Computed values

Crystal, Symmetry, Functional, net magnetization [μB/atom]
NaBaBi, F-43m, r2SCAN meta-GGA, 0.0